First-principles data

zinc-blende GaAs (F-43m), chromium dopant on a gallium site (CrGa), charge -1, spin 2, about Cs symmetry, nucleus: As with 3 Ga at 2.41 to 2.44 Å and 1 Cr at 2.49 Å, 2.49 Å from the atom with the most spin, mean of 2 alike | DD-PBE0 on HSE06 geometries | arsenic-75 quadrupolar coupling constant CQ -94.4 MHz | integrated spin magnetization in the atom's Voronoi volume -0.018 electrons